Simulation summary

At the r²SCAN level, an In atom (bonded to 5 O; 3.23 Å from the defect) at an O vacancy (charge +2; the missing O was bonded to 2 In, 1 Ga and 1 Zn; nearest metals Zn at 2.3 Å, In at 2.5 Å, In at 2.7 Å, Ga at 2.9 Å and In at 3.1 Å) in amorphous In-Ga-Zn-O (In:Ga:Zn = 3:1:1) (remark: not checked against measurements; a learned potential made the glass; without the cell's charged background, about 0.2 eV higher per unit of positive charge; with the core hole its sign may differ) shows an initial-state contribution to the In 1s binding energy shift from the average over In atoms in the defect-free film of -0.02 eV and an initial-state contribution to the In 1s binding energy shift, referenced to the same atom with no defect present of 0.03 eV. At the r²SCAN level, an In atom (bonded to 6 O; 3.92 Å from the defect) at an O vacancy holding one H (charge +1; as H on metal; the missing O was bonded to 2 In and 2 Zn; nearest metals Zn at 1.9 Å, In at 2.2 Å, In at 2.3 Å, Zn at 2.7 Å and In at 3.8 Å) in In-Zn-O in the amorphous phase (In:Zn at. ratio 5:1) (remark: not checked against measurements; a learned potential made the glass; without the cell's charged background, about 0.2 eV higher per unit of positive charge; with the core hole its sign may differ) shows an initial-state contribution to the In 1s binding energy shift from the average over In atoms in the defect-free film of 0.10 eV and an initial-state contribution to the In 1s binding energy shift, referenced to the same atom with no defect present of 0.03 eV. At the r²SCAN level, an In atom (bonded to 4 O and 1 H; to 6 O without the defect; 2.02 Å from the defect) at an O vacancy holding one H (charge -1; as H on metal; the missing O was bonded to 4 In; nearest metals In at 1.8 Å, In at 2.1 Å, In at 2.5 Å, In at 2.5 Å and Ga at 3.4 Å) in amorphous In-Ga-Zn-O (In:Ga:Zn = 4:1:1) (remark: not checked against measurements; a learned potential made the glass; it may ionize in a larger cell; metals trap two of the electrons, and in HSE06 such forms are almost never as stable as charge +1; without the cell's charged background, about 0.2 eV higher per unit of positive charge; with the core hole its sign may differ) shows an initial-state contribution to the In 1s binding energy shift from the average over In atoms in the defect-free film of -0.11 eV and an initial-state contribution to the In 1s binding energy shift, referenced to the same atom with no defect present of 0.12 eV. At the r²SCAN level, an In atom (bonded to 6 O; to 5 O without the defect; 2.76 Å from the defect) at interstitial H (charge -1; as a hydroxyl; nearest metals In at 2.6 Å, In at 2.8 Å, In at 2.8 Å, In at 2.8 Å and In at 3.2 Å) in amorphous In-Zn oxide (In:Zn = 2:1) (remark: not checked against measurements; a learned potential made the glass; it may ionize in a larger cell; metals trap two of the electrons, and in HSE06 such forms are almost never as stable as charge +1; includes a lasting rearrangement of the glass; without the cell's charged background, about 0.2 eV higher per unit of positive charge; with the core hole its sign may differ) shows an initial-state contribution to the In 1s binding energy shift from the average over In atoms in the defect-free film of -0.07 eV and an initial-state contribution to the In 1s binding energy shift, referenced to the same atom with no defect present of -0.10 eV. According to r²SCAN, an In atom (with a share of the trapped electrons; neighbours O at 2.09, 2.19, 2.23 and 2.26 Å; nearest metal Zn at 2.94 Å; 1.9 Å from the defect) at an O vacancy (charge 0; the missing O was bonded to 1 In and 2 Zn; nearest metals Zn at 1.6 Å, Zn at 1.6 Å, In at 1.9 Å, Zn at 3.3 Å and Zn at 3.4 Å) in amorphous In-Zn oxide (In:Zn = 1:2) (remark: not checked against measurements; a learned potential made the glass; with the core hole its sign may differ) has an initial-state contribution to the In 1s binding energy shift from the average over In atoms in the defect-free film of 0.59 eV and an initial-state contribution to the In 1s binding energy shift, referenced to the same atom with no defect present of 0.52 eV. According to r²SCAN, an In atom (bonded to 4 O; to 5 O without the defect; 1.59 Å from the defect) at an O vacancy with one H 3.8 Å away (charge -1; as H on metal; the missing O was bonded to 1 In, 1 Ga and 2 Zn; the metals nearest to the vacant site are Zn at 1.6 Å, In at 1.6 Å, Zn at 2.1 Å, Zn at 2.4 Å and Ga at 2.9 Å) in amorphous In-Ga-Zn oxide (In:Ga:Zn = 1:1:4) (remark: not checked against measurements; a learned potential made the glass; it may ionize in a larger cell; metals trap two of the electrons, and in HSE06 such forms are almost never as stable as charge +1; without the cell's charged background, about 0.2 eV higher per unit of positive charge; with the core hole its sign may differ) has an initial-state contribution to the In 1s binding energy shift from the average over In atoms in the defect-free film of 0.14 eV and an initial-state contribution to the In 1s binding energy shift, referenced to the same atom with no defect present of 0.42 eV. According to r²SCAN, an In atom (bonded to 6 O; 3.90 Å from the defect) at an O vacancy holding one H (charge -1; as H on metal; the missing O was bonded to 1 Ga and 3 Zn; nearest metals Ga at 1.8 Å, Zn at 1.9 Å, Zn at 2.5 Å, Zn at 2.9 Å and Zn at 3.3 Å) in amorphous In-Ga-Zn-O (In:Ga:Zn = 2:1:3) (remark: not checked against measurements; a learned potential made the glass; it may ionize in a larger cell; metals trap two of the electrons, and in HSE06 such forms are almost never as stable as charge +1; without the cell's charged background, about 0.2 eV higher per unit of positive charge; with the core hole its sign may differ) has an initial-state contribution to the In 1s binding energy shift from the average over In atoms in the defect-free film of -0.17 eV and an initial-state contribution to the In 1s binding energy shift, referenced to the same atom with no defect present of 0.07 eV. According to r²SCAN, an In atom (bonded to 4 O; 3.67 Å from the defect) at an O vacancy (charge 0; the missing O was bonded to 3 In and 1 Ga; nearest metals In at 1.7 Å, In at 2.0 Å, Ga at 2.4 Å, In at 2.7 Å and In at 3.6 Å) in amorphous In-Ga oxide (In:Ga = 3:1) (remark: not checked against measurements; a learned potential made the glass; with the core hole its sign may differ) has an initial-state contribution to the In 1s binding energy shift from the average over In atoms in the defect-free film of 0.25 eV and an initial-state contribution to the In 1s binding energy shift, referenced to the same atom with no defect present of 0.00 eV. According to r²SCAN, an In atom (bonded to 5 O and 1 H; to 6 O without the defect; 2.06 Å from the defect) at an O vacancy holding two H (charge 0; as two H on metals; the missing O was bonded to 2 In and 1 Ga; nearest metals Ga at 1.7 Å, In at 2.2 Å, In at 2.2 Å, In at 3.6 Å and Ga at 3.7 Å) in In-Ga-O in the amorphous phase (In:Ga at. ratio 1:1) (remark: not checked against measurements; a learned potential made the glass; with the core hole its sign may differ) has an initial-state contribution to the In 1s binding energy shift from the average over In atoms in the defect-free film of 0.58 eV and an initial-state contribution to the In 1s binding energy shift, referenced to the same atom with no defect present of 0.43 eV. According to r²SCAN, an In atom (bonded to 6 O; 3.49 Å from the defect) at interstitial H (charge -1; as a hydroxyl; nearest metals Ga at 2.3 Å, In at 2.4 Å, In at 2.5 Å, In at 2.7 Å and In at 2.8 Å) in In-Ga-O in the amorphous phase (In:Ga at. ratio 2:1) (remark: not checked against measurements; a learned potential made the glass; it may ionize in a larger cell; metals trap two of the electrons, and in HSE06 such forms are almost never as stable as charge +1; without the cell's charged background, about 0.2 eV higher per unit of positive charge; with the core hole its sign may differ) has an initial-state contribution to the In 1s binding energy shift from the average over In atoms in the defect-free film of 0.06 eV and an initial-state contribution to the In 1s binding energy shift, referenced to the same atom with no defect present of -0.19 eV. According to r²SCAN, an In atom (with a share of the trapped electrons; neighbours O at 2.11, 2.15, 2.15 and 2.17 Å; nearest metal Ga at 3.03 Å; 2.01 Å from the defect) at an O vacancy (charge 0; the missing O was bonded to 2 In and 1 Ga; nearest metals Ga at 1.4 Å, In at 2.0 Å, In at 2.0 Å, Ga at 3.1 Å and Zn at 3.1 Å) in reduced-density amorphous InGaZnO$_{4}$ (ρ = 4.75 g cm⁻³) (remark: not checked against measurements; a learned potential made the glass; with the core hole its sign may differ) has an initial-state contribution to the In 1s binding energy shift from the average over In atoms in the defect-free film of 0.00 eV and an initial-state contribution to the In 1s binding energy shift, referenced to the same atom with no defect present of 0.32 eV. At the r²SCAN level, an In atom (bonded to 6 O; 3.65 Å from the defect) at an O vacancy (charge 0; the missing O was bonded to 1 In and 2 Zn; nearest metals In at 1.3 Å, Zn at 1.7 Å, Zn at 2.7 Å, Zn at 2.8 Å and Zn at 3.2 Å) in amorphous In-Ga-Zn-O (In:Ga:Zn = 5:1:6) (remark: not checked against measurements; a learned potential made the glass; includes a lasting rearrangement of the glass; with the core hole its sign may differ) shows an initial-state contribution to the In 1s binding energy shift from the average over In atoms in the defect-free film of 0.01 eV and an initial-state contribution to the In 1s binding energy shift, referenced to the same atom with no defect present of 0.13 eV. According to r²SCAN, an In atom (bonded to 5 O; 3.93 Å from the defect) at an O vacancy (charge 0; the missing O was bonded to 3 In and 1 Ga; nearest metals Ga at 1.6 Å, In at 2.0 Å, In at 2.6 Å, In at 2.6 Å and In at 3.6 Å) in amorphous In-Ga-Zn-O (In:Ga:Zn = 3:2:1) (remark: not checked against measurements; a learned potential made the glass; with the core hole its sign may differ) has an initial-state contribution to the In 1s binding energy shift from the average over In atoms in the defect-free film of 0.84 eV and an initial-state contribution to the In 1s binding energy shift, referenced to the same atom with no defect present of 0.01 eV. According to r²SCAN, an In atom (neighbours O at 2.00, 2.11, 2.13, 2.30 and 2.36 Å; nearest metal Ga at 3.03 Å; 2.39 Å from the defect) at an O vacancy (charge +2; the missing O was bonded to 2 In and 2 Ga; nearest metals Ga at 2.2 Å, In at 2.4 Å, In at 2.5 Å, Ga at 3.0 Å and Ga at 3.3 Å) in amorphous In-Ga-Zn oxide (In:Ga:Zn = 2:3:1) (remark: not checked against measurements; a learned potential made the glass; without the cell's charged background, about 0.2 eV higher per unit of positive charge; with the core hole its sign may differ) has an initial-state contribution to the In 1s binding energy shift from the average over In atoms in the defect-free film of 0.88 eV and an initial-state contribution to the In 1s binding energy shift, referenced to the same atom with no defect present of 0.41 eV. According to r²SCAN, an In atom (bonded to 7 O; 3.65 Å from the defect) at an O vacancy with one H 2.1 Å away (charge -1; as H on metal; the missing O was bonded to 3 In; the metals nearest to the vacant site are In at 1.6 Å, In at 1.8 Å, In at 2.1 Å, In at 3.6 Å and In at 3.8 Å) in non-crystalline In$_{2}$O$_{3}$ (remark: not checked against measurements; a learned potential made the glass; it may ionize in a larger cell; metals trap two of the electrons, and in HSE06 such forms are almost never as stable as charge +1; without the cell's charged background, about 0.2 eV higher per unit of positive charge; with the core hole its sign may differ) has an initial-state contribution to the In 1s binding energy shift from the average over In atoms in the defect-free film of 0.03 eV and an initial-state contribution to the In 1s binding energy shift, referenced to the same atom with no defect present of 0.02 eV. According to r²SCAN, an In atom (bonded to 5 O; to 6 O without the defect; 2.21 Å from the defect) at an O vacancy (charge 0; the missing O was bonded to 1 In, 1 Ga and 2 Zn; nearest metals Zn at 1.6 Å, Zn at 1.7 Å, In at 2.2 Å, Ga at 2.4 Å and Zn at 2.8 Å) in amorphous In-Ga-Zn-O (In:Ga:Zn = 1:3:6) (remark: not checked against measurements; a learned potential made the glass; with the core hole its sign may differ) has an initial-state contribution to the In 1s binding energy shift from the average over In atoms in the defect-free film of 0.46 eV and an initial-state contribution to the In 1s binding energy shift, referenced to the same atom with no defect present of 0.28 eV. According to r²SCAN, an In atom (bonded to 6 O; 3.24 Å from the defect) at interstitial H (charge -1; as H on metal; nearest metals In at 1.8 Å, Zn at 2.2 Å, In at 2.8 Å, In at 3.2 Å and In at 3.2 Å) in amorphous In-Ga-Zn-O (In:Ga:Zn = 10:1:1) (remark: not checked against measurements; a learned potential made the glass; usually not the lowest form at this charge; includes a lasting rearrangement of the glass; without the cell's charged background, about 0.2 eV higher per unit of positive charge; with the core hole its sign may differ) has an initial-state contribution to the In 1s binding energy shift from the average over In atoms in the defect-free film of -0.11 eV and an initial-state contribution to the In 1s binding energy shift, referenced to the same atom with no defect present of -0.09 eV. At the r²SCAN level, an In atom (bonded to 5 O; to 6 O without the defect; 2.31 Å from the defect) at an O vacancy (charge 0; the missing O was bonded to 3 In; nearest metals In at 2.0 Å, In at 2.3 Å, In at 2.6 Å, Zn at 3.2 Å and Zn at 3.3 Å) in amorphous In-Zn oxide (In:Zn = 1:1) (remark: not checked against measurements; a learned potential made the glass; it may ionize in a larger cell; with the core hole its sign may differ) shows an initial-state contribution to the In 1s binding energy shift from the average over In atoms in the defect-free film of 0.18 eV and an initial-state contribution to the In 1s binding energy shift, referenced to the same atom with no defect present of 0.51 eV. According to r²SCAN, an In atom (bonded to 4 O and 1 H; to 4 O without the defect; 1.94 Å from the defect) at an O vacancy holding one H (charge +1; as H on metal; the missing O was bonded to 2 In and 1 Ga; nearest metals In at 2.0 Å, Ga at 2.0 Å, In at 2.1 Å, Ga at 3.2 Å and Zn at 3.6 Å) in amorphous In-Ga-Zn-O (In:Ga:Zn = 2:1:2) (remark: not checked against measurements; a learned potential made the glass; includes a lasting rearrangement of the glass; without the cell's charged background, about 0.2 eV higher per unit of positive charge; with the core hole its sign may differ) has an initial-state contribution to the In 1s binding energy shift from the average over In atoms in the defect-free film of 0.36 eV and an initial-state contribution to the In 1s binding energy shift, referenced to the same atom with no defect present of 0.05 eV. At the r²SCAN level, an In atom (bonded to 5 O; 3.99 Å from the defect) at an O vacancy (charge 0; the missing O was bonded to 2 In and 1 Ga; nearest metals Ga at 1.5 Å, In at 1.8 Å, In at 2.3 Å, Ga at 3.4 Å and Ga at 3.4 Å) in In-Ga-O in the amorphous phase (In:Ga at. ratio 1:2) (remark: not checked against measurements; a learned potential made the glass; with the core hole its sign may differ) shows an initial-state contribution to the In 1s binding energy shift from the average over In atoms in the defect-free film of 0.19 eV and an initial-state contribution to the In 1s binding energy shift, referenced to the same atom with no defect present of -0.20 eV. According to r²SCAN, an In atom (bonded to 6 O; 3.26 Å from the defect) at interstitial H (charge -1; as H on metal; nearest metals Zn at 1.7 Å, Zn at 1.7 Å, Ga at 2.6 Å, Ga at 3.1 Å and In at 3.3 Å) in amorphous In-Ga-Zn-O (In:Ga:Zn = 1:4:1) (remark: not checked against measurements; a learned potential made the glass; usually not the lowest form at this charge; without the cell's charged background, about 0.2 eV higher per unit of positive charge; with the core hole its sign may differ) has an initial-state contribution to the In 1s binding energy shift from the average over In atoms in the defect-free film of -0.62 eV and an initial-state contribution to the In 1s binding energy shift, referenced to the same atom with no defect present of -0.07 eV. At the r²SCAN level, an In atom (bonded to 6 O; 2.97 Å from the defect) at interstitial H (charge +1; as a hydroxyl; nearest metals Zn at 2.4 Å, Zn at 2.6 Å, Zn at 2.8 Å, Ga at 2.9 Å and In at 3.0 Å) in amorphous In-Ga-Zn-O (In:Ga:Zn = 1:1:2) (remark: not checked against measurements; a learned potential made the glass; includes a lasting rearrangement of the glass; without the cell's charged background, about 0.2 eV higher per unit of positive charge; with the core hole its sign may differ) shows an initial-state contribution to the In 1s binding energy shift from the average over In atoms in the defect-free film of -0.11 eV and an initial-state contribution to the In 1s binding energy shift, referenced to the same atom with no defect present of 0.46 eV.